Calculated properties

r²SCAN predicts that IrCr5 (space group No. 123) (remark: doubtful) has a lattice parameter a of 2.955 Å and a c lattice constant of 9.044 Å. r²SCAN predicts that AlB2-type WB2 has a lattice parameter a of 2.999 Å, a c lattice constant of 3.371 Å, a volumetric mass density of 12.99 g/cm³, a mean nearest-neighbour distance of 1.960 Å and a mean interatomic distance between tungsten and its 12 nearest neighbouring atoms of 2.416 Å. In experiments on it, a = 3.02, c = 3.05 Å (AlB2 type). In experiments on WB2 (hexagonal), the density is 12.75 g/cm³.